Calculated properties

compound & case & method & remark & result \\
\hline
Cl substituting for Ni at the Σ5 (210)[001] symmetric tilt grain boundary in CsCl-type NiAl & substituting on the most open Ni site, one solute atom per 0.73 nm² & r²SCAN & not checked against measurements; the solute relaxes over 1 Å off that site & bulk-to-segregation-site energy difference for the solute, substitutional in bulk NiAl as reference (negative = exothermic segregation) -1.25 eV \\
Ni substituting for Al at the coincidence interface of NiAl(110) with bcc Ta(110) & 0.70 nm² per antisite atom, 2:3 coincidence of surface unit cells, 0° in-plane rotation, strain in Ta of 0.1% and 0.1% & RPBE & not checked against measurements; an idealized interface, with no sites tried inside the Ta & energy change on moving the solute from a substitutional site in bulk NiAl to the most stable segregation site -0.28 eV \\
substitutional Mn on Ni sites at the NiAl(110)/O-terminated α-quartz SiO2(0001) coincidence interface & most compressed Ni site substituted (one solute per 1.74 nm²), 15:8 commensurate cells, misorientation 30°, SiO2 strains 2.9% and 0.8% & r²SCAN & not checked against measurements; an idealized interface, with no sites tried inside the SiO2; the partner has distorted & bulk-to-segregation-site energy difference for the solute, substitutional in bulk NiAl as reference (negative = exothermic segregation) -0.45 eV \\